Calculated properties

Q: What does HSE06 on r2SCAN geometries give for an O atom (bonded to 2 Ga and 1 Zn; 3.50 Å from the defect) at interstitial H (charge +1; as a hydroxyl; nearest metals Ga at 2.3 Å, Zn at 2.3 Å, Ga at 2.4 Å, Ga at 2.5 Å and In at 2.8 Å) in non-crystalline In–Ga–Zn oxide with [In]:[Ga]:[Zn] = 1:4:1 (remark: such values missed their lab check; a learned potential made the glass)?
A: The quadrupole coupling C_Q of ¹⁷O is 5.21 MHz.

Task: estimate the LAK on r2SCAN geometries result for an O atom (bonded to 2 Ga and 1 Zn; 2.67 Å from the defect) at an O vacancy with one H 3.8 Å away (charge -1; as H on metal; the missing O was bonded to 2 Ga and 1 Zn; the metals nearest to the vacant site are Zn at 1.7 Å, Ga at 1.8 Å, Zn at 2.1 Å, Zn at 2.4 Å and Zn at 2.8 Å) in Ga-Zn-O in the amorphous phase (Ga:Zn at. ratio 1:2) (remark: such values missed their lab check; a learned potential made the glass; metals trap two of the electrons, and in HSE06 such forms are almost never as stable as charge +1).
Answer: quadrupole coupling C_Q of ¹⁷O 3.88 MHz

Task: estimate the r2SCAN result for an O atom (bonded to 3 Ga; 3.36 Å from the defect) at interstitial H (charge -1; as a hydroxyl; nearest metals Ga at 2.4 Å, Ga at 2.5 Å, Ga at 2.7 Å, Ga at 2.8 Å and In at 3.2 Å) in In-Ga-O in the amorphous phase (In:Ga at. ratio 1:2) (remark: such values missed their lab check; a learned potential made the glass; it may ionize in a larger cell; metals trap two of the electrons, and in HSE06 such forms are almost never as stable as charge +1).
Answer: quadrupole coupling C_Q of ¹⁷O 4.87 MHz and field-gradient asymmetry η 0.62

Task: estimate the LAK on r2SCAN geometries result for an O atom (bonded to 2 Ga and 1 Zn; 2.94 Å from the defect) at interstitial H (charge -1; as a hydroxyl; nearest metals Ga at 2.3 Å, Zn at 2.5 Å, In at 2.6 Å, Ga at 3.1 Å and In at 3.1 Å) in amorphous In-Ga-Zn oxide (In:Ga:Zn = 2:3:1) (remark: such values missed their lab check; a learned potential made the glass; metals trap two of the electrons, and in HSE06 such forms are almost never as stable as charge +1; includes a lasting rearrangement of the glass).
Answer: quadrupole coupling C_Q of ¹⁷O -5.24 MHz

Task: estimate the r2SCAN result for an O atom (bonded to 2 In and 2 Zn; 3.04 Å from the defect) at an O vacancy holding one H (charge -1; as H on metal; the missing O was bonded to 3 In and 1 Zn; nearest metals In at 1.7 Å, Zn at 1.7 Å, In at 2.1 Å, In at 2.5 Å and Ga at 3.6 Å) in InGaZnO$_4$ (amorphous) (remark: such values missed their lab check; a learned potential made the glass; it may ionize in a larger cell; metals trap two of the electrons, and in HSE06 such forms are almost never as stable as charge +1).
Answer: quadrupole coupling C_Q of ¹⁷O 3.09 MHz and field-gradient asymmetry η 0.83

Task: estimate the r2SCAN result for an O atom (bonded to 3 Ga; 3.18 Å from the defect) at interstitial H (charge +1; as a hydroxyl; nearest metals Ga at 2.4 Å, Zn at 2.5 Å, Ga at 3.0 Å, Ga at 3.1 Å and Ga at 3.2 Å) in Ga-Zn-O in the amorphous phase (Ga:Zn at. ratio 5:1) (remark: such values missed their lab check; a learned potential made the glass).
Answer: quadrupole coupling C_Q of ¹⁷O 5.48 MHz and field-gradient asymmetry η 0.14

Task: estimate the LAK on r2SCAN geometries result for an O atom (bonded to 2 In and 1 Zn; 2.73 Å from the defect) at an O vacancy with one H 2.1 Å away (charge -1; as H on metal; the missing O was bonded to 2 In and 2 Zn; the metals nearest to the vacant site are In at 1.4 Å, Zn at 2.2 Å, Zn at 2.6 Å, Zn at 2.7 Å and In at 2.7 Å) in non-crystalline In–Ga–Zn oxide with [In]:[Ga]:[Zn] = 5:1:6 (remark: such values missed their lab check; a learned potential made the glass; the structure isn't a minimum in HSE06; it may ionize in a larger cell; metals trap two of the electrons, and in HSE06 such forms are almost never as stable as charge +1).
Answer: quadrupole coupling C_Q of ¹⁷O 3.77 MHz

Task: estimate the r2SCAN with semicore states result for an O atom (bonded to 3 In and 1 Ga at 1.89 to 2.37 Å) in amorphous In-Ga-Zn oxide (In:Ga:Zn = 3:2:1) (defect-free, quenched sample 7) (remark: such values missed their lab check; a learned potential made the glass).
Answer: quadrupole coupling C_Q of ¹⁷O 3.69 MHz

Q: What does r2SCAN give for an O atom (bonded to 3 Ga; 3.62 Å from the defect) at an O vacancy holding one H (charge +1; as H on metal; the missing O was bonded to 1 In, 1 Ga and 1 Zn; nearest metals Ga at 1.8 Å, Zn at 2.3 Å, In at 2.6 Å, Ga at 3.2 Å and Zn at 3.3 Å) in amorphous In-Ga-Zn oxide (In:Ga:Zn = 1:2:1) (remark: such values missed their lab check; a learned potential made the glass)?
A: The quadrupole coupling C_Q of ¹⁷O is 5.05 MHz and the field-gradient asymmetry η is 0.59.

Task: estimate the HSE06 on r2SCAN geometries result for an O atom (bonded to 3 Ga; 2.82 Å from the defect) at interstitial H (charge -1; as H on metal; nearest metals Ga at 1.6 Å, Ga at 2.0 Å, Ga at 3.1 Å, Ga at 3.6 Å and Ga at 3.6 Å) in Ga$_2$O$_3$ (amorphous) (remark: such values missed their lab check; a learned potential made the glass; usually not the lowest form at this charge).
Answer: quadrupole coupling C_Q of ¹⁷O 5.01 MHz

Q: What does LAK on r2SCAN geometries give for an O atom (bonded to 3 In and 1 Ga at 1.86 to 2.37 Å) in In-Ga-O in the amorphous phase (In:Ga at. ratio 2:1) (non-defective cell, melt-quench realization 8) (remark: such values missed their lab check; a learned potential made the glass)?
A: The quadrupole coupling C_Q of ¹⁷O is -2.49 MHz.

Task: estimate the r2SCAN result for an O atom (bonded to 1 Ga and 3 Zn; 3.20 Å from the defect) at an O vacancy with one H 3.6 Å away (charge -1; as H on metal; the missing O was bonded to 4 Zn; the metals nearest to the vacant site are Zn at 1.6 Å, In at 1.6 Å, Zn at 1.9 Å, Zn at 3.3 Å and Zn at 3.5 Å) in non-crystalline In–Ga–Zn oxide with [In]:[Ga]:[Zn] = 1:3:6 (remark: such values missed their lab check; a learned potential made the glass; metals trap two of the electrons, and in HSE06 such forms are almost never as stable as charge +1).
Answer: quadrupole coupling C_Q of ¹⁷O 3.34 MHz and field-gradient asymmetry η 0.61

Task: estimate the HSE06 on r2SCAN geometries result for an O atom (bonded to 2 In and 1 Ga; 1.60 Å from the defect) at interstitial H (charge +1; as a hydroxyl; nearest metals In at 2.5 Å, In at 2.6 Å, In at 2.6 Å, In at 2.7 Å and Ga at 2.8 Å) in non-crystalline In–Ga–Zn oxide with [In]:[Ga]:[Zn] = 4:1:1 (remark: such values missed their lab check; a learned potential made the glass).
Answer: quadrupole coupling C_Q of ¹⁷O 2.79 MHz

Task: estimate the LAK on r2SCAN geometries result for an O atom (bonded to 4 Ga; 3.44 Å from the defect) at interstitial H (charge -1; as a hydroxyl; nearest metals Ga at 2.4 Å, Ga at 2.5 Å, Ga at 2.5 Å, Ga at 2.7 Å and Ga at 2.8 Å) in In-Ga-O in the amorphous phase (In:Ga at. ratio 1:5) (remark: such values missed their lab check; a learned potential made the glass; metals trap two of the electrons, and in HSE06 such forms are almost never as stable as charge +1).
Answer: quadrupole coupling C_Q of ¹⁷O -2.67 MHz

Task: estimate the r2SCAN result for an O atom (bonded to 2 In and 2 Zn; 2.92 Å from the defect) at interstitial H (charge +1; as a hydroxyl; nearest metals Zn at 2.2 Å, Zn at 2.3 Å, Zn at 2.5 Å, Zn at 2.7 Å and Zn at 2.7 Å) in amorphous In-Zn oxide (In:Zn = 1:3) (remark: such values missed their lab check; a learned potential made the glass).
Answer: quadrupole coupling C_Q of ¹⁷O 1.66 MHz and field-gradient asymmetry η 0.86

Q: What does r2SCAN give for an O atom (bonded to 3 In and 1 Zn; to 2 In and 1 Zn without the defect; 3.47 Å from the defect) at an O vacancy (charge 0; the missing O was bonded to 3 In; nearest metals In at 1.5 Å, In at 1.9 Å, In at 2.7 Å, In at 2.8 Å and Zn at 2.9 Å) in In-Zn-O in the amorphous phase (In:Zn at. ratio 5:1) (remark: such values missed their lab check; a learned potential made the glass)?
A: The quadrupole coupling C_Q of ¹⁷O is 2.66 MHz and the field-gradient asymmetry η is 0.27.